Task: estimate the HSE06 result for PbZn3SSe3 [Pmm2, no. 25].
Answer: calculated minimum vertical band gap 2.188 eV

Q: What does MS2 give for CaPbHf2O6 [Imm2, no. 44]?
A: The calculated minimum vertical band gap is 3.575 eV.